GGA-PBEsol gives Ge₃Si₇ [Imm2] a cell volume per atom of 20.8 A^3/atom. AM05 gives RuIrGeSi [Pmn2₁] a calculated bandgap energy of 0.00 eV.